1. surface reaction Si$_{2}$Cl$_{6}$* → SiCl$_{2}$SiCl$_{3}$* + Cl* on the Si-terminated PtSi(011) surface (axes b < a < c): rev-vdW-DF2 r(Si···Cl) of the scissile bond in the transition structure 2.21 Å, TS imaginary mode frequency with a frozen slab (absolute value) 95 cm⁻¹, net atomic Bader charges summed over the adsorbate in the transition state -0.26 e, zero-point energy correction to the forward activation energy -0.02 eV
2. dissociation of adsorbed SiH2Cl into adsorbed SiH2 and Cl on the Co/Si-terminated CoSi2(110) surface: rev-vdW-DF2 r(Si···Cl) of the scissile bond in the transition structure 2.66 Å, TS imaginary mode frequency with a frozen slab (absolute value) 82 cm⁻¹, net atomic Bader charges summed over the adsorbate in the transition state -0.21 e, zero-point energy correction to the forward activation energy -0.02 eV
3. SiH2Cl* → SiH2* + Cl* on Mo(321): rev-vdW-DF2 (remark: further bonds break past the saddle) r(Si···Cl) of the scissile bond in the transition structure 2.64 Å, TS imaginary mode frequency with a frozen slab (absolute value) 113 cm⁻¹, net atomic Bader charges summed over the adsorbate in the transition state -0.93 e, zero-point energy correction to the forward activation energy -0.04 eV